Simulation summary

ωB97X-D3(BJ) predicts that gaseous InCl2 has a permanent electric dipole moment (μ) of 2.73 D.
PBEsol + Landauer transport gives the fcc Cu(111)/O/fcc Cu(111) junction with 3 O atoms per nm² (listed from the bottom up, close-packed rows parallel, the two leads twinned) (remark: the same calculation in r2SCAN missed its lab check on sharp joins of pure metals; an idealized interface) an AR of 0.337 fΩ m², a mean electron reflection probability of 27.3 % and a Landauer conductance per unit cross-sectional area of 0.8101 ×10¹⁵ S/m².
r²SCAN gives an O atom (bonded to 1 In and 3 Zn; to 1 In and 2 Zn without the defect; 3.38 Å from the defect) at interstitial H (charge +1; as a hydroxyl; nearest metals Zn at 2.5 Å, Zn at 2.7 Å, In at 2.7 Å, Zn at 2.7 Å and Ga at 2.8 Å) in amorphous In-Ga-Zn oxide (In:Ga:Zn = 1:3:6) (remark: not checked against measurements; a learned potential made the glass; includes a lasting rearrangement of the glass; without the cell's charged background, about 0.2 eV higher per unit of positive charge; with the core hole its sign may differ) an O 1s XPS binding energy shift (initial-state approximation) referenced to the mean of all O sites in the defect-free film of 0.24 eV and an initial-state ΔBE(O 1s) vs. the same atom without the defect of 0.91 eV.
r2SCAN-D4//PBE0-D3(BJ) predicts that the gas-phase reaction Al(C2H5)2(hfac) → Al(C2H5)2 + hfac (hfac: hexafluoroacetylacetonate) (remark: not checked against measurements) has a ΔH_rxn at 298 K of 573.8 kJ/mol.
r2SCAN-D4//ωB97X-D3(BJ) predicts that the gas-phase dissociative ionization e⁻ + GeMe2(NH2)2 → GeMe(NH2)2 + CH3⁺ + 2 e⁻ (remark: not checked against measurements) has a thermochemical onset at 0 K of 13.16 eV.
r2SCAN+rVV10 gives tetragonal P42/nmc Hf0.5Zr0.5O2 with Lu substituting 6.25% of the cation sites and charge-compensating vacancies on 1.56% of the O sites (clamped to the polar phase's (001) plane at +2% biaxial strain, in its own lowest orientation, one quasi-random Hf15Zr15Lu2O63 cell) (remark: not checked against measurements; the tetragonal cell is distorted, and is tetragonal only on average) a mean optical dielectric constant of 4.60.
rev-vdW-DF2//r2SCAN+rVV10 predicts that the reaction AsCl3(g) → AsCl2* + Cl* (dissociative adsorption) at two bonded surface atoms (bare Ge and bare Ge) on otherwise H-terminated Ge(110) (1.36 nm² cell) (remark: not checked against measurements) has an adsorption energy before reaction (negative if bound) of -0.48 eV and a reaction energy relative to the separated reactants of -1.74 eV.
LAK ΔSCF on r2SCAN geometries predicts that a Mo atom (bonded to 10 Mo at 2.59 to 3.15 Å; in the electrode's outer plane) in a stack of amorphous SiO2 sandwiched between Mo(110) electrodes with 1.8 additional O atoms/nm² (remark: atoms' shifts narrowly missed their lab check; one small model of the interface; the stack has a lower, rebuilt form) has a Mo 3d5/2 CEBE (zero at E_F, scale calibrated to one measured line) of 227.87 eV and a Mo 3d core-level shift relative to the mean binding energy inside the electrode of -0.25 eV.
B2GP-PLYP-D3(BJ)//ωB97X-D3(BJ) predicts that the gas-phase ion-pair formation e⁻ + SnMe3(OiPr) → SnMe2(OiPr)⁺ + CH3⁻ + e⁻ (remark: not checked against measurements) has a thermochemical onset at 0 K of 9.27 eV.
HSE06 predicts that an interstitial Ni atom in ZB GaAs (with the pure elements as reservoirs) (remark: a lower state may be missing; a hybrid suits this metal reservoir poorly; not checked against measurements) has an energy of defect formation with the Fermi level at the gap centre of 1.39 eV, a most stable charge state with the Fermi level at midgap of 0.00 e, a defect formation energy at the valence band maximum (q = +1) of 0.77 eV and a defect formation energy at the valence band maximum (q = 0) of 1.39 eV.
r²SCAN gives C14 ScRu2 (remark: not checked against measurements) an a-axis ρ₀λ figure of merit in the constant-mean-free-path approximation of 13.8 ×10⁻¹⁶ Ω m², a product of bulk resistivity and electron mean free path for current along c, with constant mean free path of 6.60 ×10⁻¹⁶ Ω m² and a direction-averaged ρ₀λ product (constant mean free path approximation) of 10.1 ×10⁻¹⁶ Ω m².
r2SCAN on r2SCAN+rVV10 geometries gives La in place of Hf paired with a vacancy of O at the head-to-tail 90° domain wall on (011) in polar orthorhombic (Pca21) HfO2 (a twin that exchanges b and c, by the operation (a,c,b), charge +1, defect at (0, 0, 0) and (0.25, -0.25, -0.25) of the non-polar parent's cell, 3-fold O site, one defect per 74 Å² of wall) (remark: not checked against measurements; the periodic cell distorts the wall's potential step; the wall slides freely from some places; uncorrected for its images' field, which can attract the wall) an E_b to the domain wall (positive if attractive) of 0.639 eV.
transition-state theory on r2SCAN-D4//PBE0-D3(BJ) with Lindemann falloff gives the gas-phase reaction Al(CH3CH(CH2)CH3)2(CH3) → Al(CH3CH(CH2)CH3)(CH3)2 + CH3CHCH2 (remark: the same calculation in ωB97M-V missed its lab check on main-group rates) a lg(k/s⁻¹) at 300 °C in 100 Pa of N2 of 0.9.
r2SCAN+rVV10 gives Hf0.5Zr0.5O2, tetragonal, S.G. P42/nmc, 18.8% of cation sites occupied by Ti (stress-free, one quasi-random Hf13Zr13Ti6O64 cell) (remark: the tetragonal cell is distorted, and is tetragonal only on average) a volumetric mass density of 7.544 g/cm^3.
LAK on r2SCAN geometries gives an O atom (bonded to 1 In and 2 Ga at 1.82 to 2.25 Å) in a-InGaZnO4 (low density, 5.24 g/cc) (defect-free, quenched sample 6) (remark: such values missed their lab check; a learned potential made the glass) a ¹⁷O quadrupolar coupling constant C_Q of 4.51 MHz.
rev-vdW-DF2 gives an ordered monolayer of the sulfonic acid C4H10O3S (R-SO3H → RSO3* + ½ H2, R = butyl) on unmodified tungsten (110) (4.72 molecules per nm², 1 per cell) (remark: this kind of calculation missed its lab check; such changes were mostly too negative) a work function shift relative to the uncoated surface of -3.46 eV.
r²SCAN predicts that Na on Zn's site at the intrinsic stacking fault on (111) in ZnTe (F-43m) (charge -1) has a net atomic charge of Na from Bader analysis, site nearest the fault plane of 0.81 e, a nearest-neighbour distance of Na at the site closest to the fault plane of 2.875 angstrom, a Bader charge on Na in the bulk-like region far from the fault of 0.80 e and a d_NN(Na) far from the fault of 2.863 angstrom.
ωB97M-V//ωB97X-D3(BJ) gives the gas-phase dissociative ionization e⁻ + CF3OO → CF3O⁺ (much stretched) + O + 2 e⁻ (parent molecule: trifluoromethylperoxyl radical) (remark: not checked against measurements; DFT may falsely share the charge between the ion's pieces) a thermochemical onset at 0 K of 15.42 eV.
DD-r2SCAN + one-dimensional multiphonon theory with HSE06 coupling predicts that Si-site Co in zinc blende Si0.5Ge0.5 (an ordered alloy, net spin 2 μB at charge -1 and 3 μB at charge -2) (remark: other routes probably dominate; such values missed their lab check badly, and real capture can be far faster) has a direct MPE electron capture cross section at room temperature (initial charge -1) of 4.2e-22 cm².
HSE06 gives interstitial hydrogen near the interface between amorphous SiO2 and the underlying amorphous InGaZnO4 (4.1 Å into the amorphous SiO2 from interface 2, bonded to 1 O at charge +1, bonded to 1 Si at charge -1) (remark: one site in one model; not converged with the cell's size; this method missed its lab check) an effective correlation energy U_eff at charge state 0 of -2.28 eV.
HSE06 ΔSCF on r2SCAN+rVV10 geometries gives a surface Hf atom (bonded to 5 O and N, and to O of the adsorbate; 1.3 Å below the adsorbate-free surface's top heavy atom) beside intact adsorbed acetic acid on aminated monoclinic HfO2(001), with 3.8 bridging NH2 and 3.8 bridging OH per nm² (coverage 0.95 per nm²) (remark: its lab check passed, but had no case like this; the surface is metastable, as it has a lower form; at best metastable, as a reacted form is lower; a bond of the surface opens; less sure for a transition metal in a compound) a binding energy offset of the hafnium 4f7/2 photoemission peak from the substrate's own peak of -0.08 eV.
scalar-relativistic r2SCAN predicts that the isolated neutral Tc–Ru diatomic system (lowest electronic state found, the interaction energy over the bare nuclei's repulsion) (remark: not checked against measurements; r2SCAN's free Tc atom has a configuration that isn't the lowest in CCSD(T)) has a screening function at r = 1.6 Å of 0.000168, a screening function at r = 1.8 Å of -0.000123 and a screening function at r = 2 Å of -0.000195.
r²SCAN predicts that an O atom (neighbours Ga at 1.88 Å (which has 4 O), Ga at 1.89 Å (4 O), Zn at 2.06 Å (3 O), Zn at 2.31 Å (4 O); 3.66 Å from the defect) at an O vacancy holding one H (charge 0; as H on metal; the missing O was bonded to 1 Ga and 3 Zn; nearest metals Ga at 1.6 Å, Zn at 2.0 Å, Zn at 2.1 Å, Zn at 2.8 Å and Ga at 3.2 Å) in amorphous Ga-Zn oxide (Ga:Zn = 1:5) (remark: a learned potential made the glass; this form is never the stable one in HSE06) has an atomic s spin population ρ_s in the PAW sphere of 0.005 electrons and a p-electron spin moment of the atom within its PAW sphere of 0.030 electrons.
HSE06 predicts that a complex of a vacant Ga site and a vacant P site in zinc blende GaP (No. 216) (charge -3, spin 1/2, about Cs symmetry, nucleus: P with 4 Ga at 2.35 to 2.39 Å, 2.39 Å from the atom with the most spin, mean of 2 alike) has a Voronoi spin population of the atom of 0.058 electrons, a s contribution to the site's PAW-sphere spin magnetisation of 0.006 electrons, an atomic p spin population ρ_p (PAW sphere) of 0.021 electrons and a N_d↑ − N_d↓ in the atom's PAW sphere of 0.003 electrons.
DLPNO-CCSD(T)/CBS//B3LYP-D4 plus ωB97M-V/SMD solvation predicts that F⁻ attack on a Si(OSiH3)F2-OSiH3 cluster representing SiO2 with Si–O bond rupture in aqueous medium (3 further explicit waters, etchant at 1 mol/L, associative path) (remark: this method missed its lab check; in ωB97M-V/SMD it lies below a neighboring minimum, so is no barrier from that side) has a Gibbs free energy of the first transition state (Si-F bond formation) relative to the separated reactants at 25 °C of 22.7 kJ/mol.
LDA predicts that tetragonal P42/nmc ZrO2 with La substituting 18.8% of the cation sites and charge-compensating vacancies on 4.69% of the O sites (stress-free, one quasi-random Zr26La6O61 cell) (remark: not checked against measurements; the tetragonal cell is distorted, and is tetragonal only on average; nearer to cubic than to tetragonal) has a min(a_pc, b_pc, c_pc) of 5.143 angstrom, a b_pc (a_pc ≤ b_pc ≤ c_pc) of 5.152 angstrom and a maximum pseudocubic lattice parameter of 5.167 angstrom.
r2SCAN ΔSCF on r2SCAN+rVV10 geometries gives a surface Al atom (bonded to 3 N; 0.2 Å below the surface's top heavy atom; one of 6 alike) of bare AlN(10-10) (remark: its lab check passed, but had no case like this) a binding energy offset of the aluminum 2p3/2 photoemission peak from the substrate's own peak of 0.77 eV, an initial-state contribution to the substrate-referenced aluminum 2p3/2 binding-energy shift of 0.62 eV and a final-state relaxation term in BE(Al 2p3/2) − BE(substrate Al 2p3/2) of 0.15 eV.
B2GP-PLYP-D3(BJ)//ωB97X-D3(BJ) gives the gas-phase dissociative electron attachment e⁻ + AlH(OEt) → Al(OEt) + H⁻ (remark: not checked against measurements) a thermochemical onset at 0 K of 0.91 eV.
r2SCAN ΔSCF gives a complex of Hf-site Al and a vacant O site in ordered Hf0.5Zr0.5O2 (No. 7) (polar orthorhombic phase, Hf and Zr in alternate (001) planes, charge -1, on the O site with 2 Hf at 2.13 to 2.25 Å and 2 Zr at 2.13 to 2.26 Å, atom: O with 1 Al at 1.93 Å, 2 Zr at 2.06 to 2.26 Å and 1 Hf at 2.57 Å, 1.9 Å from the defect) (remark: such values missed their lab check) a ΔE_B(O 1s) relative to the same site in the perfect lattice of -0.52 eV, an O 1s binding energy minus its site-averaged value in the defect-free lattice of -0.30 eV, an initial-state term of ΔE_B(O 1s) (defective minus perfect crystal, same site) of -0.49 eV and a final-state relaxation contribution to the O 1s BE shift from the perfect-lattice value at the same site of -0.03 eV.
LC-ωPBE-D3(BJ)/SMD//B3LYP-D4 predicts that the aqueous cleavage of the Si-H bond of SiH(SiH3)2-H (a cluster model of silicon) by OH⁻ (3 further explicit waters, etchant at 1 mol/L, associative path) (remark: this method missed its lab check; the change with temperature is unreliable) has a log10 of the reaction rate per bond in 1/s from the Eyring equation at 80 °C with 1 M etchant of 0.5.
HSE06 gives interstitial H near the interfaces of SiO2 on 4H-SiC(0001) and (000-1) (2.0 Å into the amorphous SiO2 from interface 2, the C face, (000-1), of 4H-SiC against SiO2, bonded to 1 O at charge +1, bonded to 1 C at charge -1) (remark: one site in one model; a metastable level; the H stays a proton, with its electrons on the stack's own atoms; its depth differs with its charge; this method missed its lab check; includes rebonding) an optical charge-transition level from charge 0 to -1, relative to the 4H-SiC VBM of 2.93 eV, a reorganisation energy released in charge state -1 after vertical charge transition from 0 of 1.61 eV and a mass-weighted atomic displacement on charge capture or emission, ΔQ (0/-1) of 5.7 amu^½ Å.
LC-ωPBE predicts that a near-interface dangling-bond defect on a Si atom bonded to three O atoms, in SiO2 on (001) silicon (model 4) (3.3 Å into the amorphous SiO2 from interface 1, total charge 0, reaction: Si• + H2 → Si-H + H) (remark: one path at one site in one model; the products have a lower arrangement; the same calculation in HSE06 missed its lab check) has a reverse reaction barrier of 0.35 eV and a reaction energy of 0.21 eV.